First-principles data

| Crystal | Symmetry | System | observed | Method | Remark | Result |
|---|---|---|---|---|---|---|
| C5 Mo4 W1 | P-6m2 | - | - | PBEsol | - | bulk modulus 380 GPa |
| B1 Na1 O4 V1 | I-4 | - | - | PBEsol | - | density of states within about 0.2 eV of the Fermi level 0.410 states/eV per atom; spin polarisation near the Fermi level 100 %; shear modulus (Hill average) 29.79 GPa; Young's modulus (Hill average) 78.23 GPa; elastic constant C11 116.5 GPa; elastic constant C12 38.83 GPa |
| Hf1 Si2 Ti2 Zr1 | Cm | - | - | HSE03 | - | density of states within about 0.2 eV of the Fermi level 0.385 states/eV per atom |
| CrC2 | P6/mmm | on the lattice of CrB2 | - | HISS | - | density of states within about 0.2 eV of the Fermi level 0.277 states/eV per atom; spin polarisation near the Fermi level -7.23 %; largest spin moment on one atom 3.499 μB |
| C1 Hf1 N3 Nb3 | P3m1 | - | - | r²SCAN | - | volume 11.0 Å³ per atom |
| Ag1 Ba1 Ge1 In2 | Imm2 | - | - | HSE06 | without LO-TO splitting | highest zone-center phonon frequency 186 cm⁻¹ |
| chalcopyrite zinc germanium arsenide | I-42d | +1.2% biaxial strain parallel to (110) | - | r²SCAN | - | energy relative to the unstrained cell 3.028 meV/atom; mean in-plane stress, positive in tension 1.768 GPa |
| Pt2 Zr3 | P-3m1 | - | - | r²SCAN | - | volume 21.6 Å³ per atom |
| Bi1 Ga1 O2 S1 | P4mm | - | - | BEEF-vdW | without LO-TO splitting | highest zone-center phonon frequency 477 cm⁻¹ |
| barium aluminate | Ama2 | - | BaAl2O4 (P63): density = 3.99 g/cm³ | r²SCAN | - | lattice constant a 8.808 Å; lattice constant b 9.124 Å; lattice constant c 5.172 Å; density 4.080 g/cm³; mean distance to the nearest neighbour 1.893 Å; mean distance from Al to its 4 nearest neighbours 1.752 Å |
| 3C-SiC | F-43m | -0.5% biaxial strain in the (111) plane | - | WC | - | energy relative to the unstrained cell 1.094 meV/atom; mean in-plane stress, positive in tension -3.032 GPa |
| S1 Se3 Zn4 | P-43m | pressure: 2 GPa | - | LDA | - | volume 20.1 Å³ per atom |
| Ca3 Co1 O6 | C2/m | - | - | LDA | doubtful: it includes the strain energy of another functional's geometry | formation energy -2.44 eV per atom |
| Ag1 Al1 O1 S3 Zn2 | Cm | - | - | r2SCAN+D4 | - | formation energy -1.17 eV per atom |
| Hf3 Sb4 Y4 Zr1 | C2/m | - | - | SevenNet-0 (machine-learned potential) | - | shear modulus (Hill average) 25.20 GPa; Young's modulus (Hill average) 68.64 GPa; highest zone-centre vibration of the computed cell 157.6 cm⁻¹; energy of mixing from YZrSb and YHfSb in the I4/mmm structure -0.631 meV/atom; Poisson's ratio (Hill average) 0.362; longitudinal speed of sound in a polycrystal 3.801 km/s |
| Co1 Ni1 Ta1 | Imma | - | - | SevenNet-l3i5 (machine-learned potential) | - | elastic Debye temperature 355.4 K |